First-principles data

With PBEsol, we obtain for Ba2Bi2Sn in Immm, #71 a Debye temperature from elastic wave velocities of 149.6 K. Calculations on Li4SrAs2 in R-3m with PBEsol yield a Debye temperature from elastic wave velocities of 391.8 K. Calculations on Cd2CuGaSe4 in Pmn21, #31 with PET-OMAD-S+D3(BJ) (machine-learned potential) yield a Debye temperature from elastic wave velocities of 207.7 K. Calculations on AsCo2MgP in Fmm2, #42 with MACE-MPA-0 (machine-learned potential) yield a Debye temperature from elastic wave velocities of 290.5 K. Calculations on Ag2GaSnSr in Imm2, #44 with PBEsol yield a Debye temperature from elastic wave velocities of 212.7 K. With SevenNet-l3i5 (machine-learned potential), we obtain for FePt3Au2 in C2/m a Debye temperature from elastic wave velocities of 213.1 K. With PET-OMAD-S (machine-learned potential), we obtain for ordered Ga0.5Al1.5NP in Cm, #8 a Debye temperature from elastic wave velocities of 559.4 K. Calculations on LaMn6P8Rh6Sc in P-6m2, #187 with PET-OMat-S (machine-learned potential) yield a Debye temperature from elastic wave velocities of 452.1 K. With PBEsol, we obtain for Cl2Cs2F4Se in I4/m, #87 a Debye temperature from elastic wave velocities of 116.7 K. With PET-OMat-S (machine-learned potential), we obtain for Ag3Fe5NiPt in Pmm2, #25 a Debye temperature from elastic wave velocities of 243.6 K. With PBEsol, we obtain for La2NiAu2 in C2/m a Debye temperature from elastic wave velocities of 169.8 K. Calculations on AsO8Sc2V in I-4m2, #119 with r²SCAN yield a Debye temperature from elastic wave velocities of 592.2 K. With PBEsol, we obtain for Ag2BaY in P4/mmm, #123 a Debye temperature from elastic wave velocities of 191.3 K. Calculations on ordered Cd0.6Zn0.4S0.6Te0.4 in I-4m2, #119 with PBEsol yield a Debye temperature from elastic wave velocities of 218.0 K. With PBEsol, we obtain for LaNi4Y2Zn2 in C2/m, #12 a Debye temperature from elastic wave velocities of 280.1 K. With PBEsol, we obtain for F5NiY in C2/c, #15 (remark: not the ground state) a Debye temperature from elastic wave velocities of 418.9 K.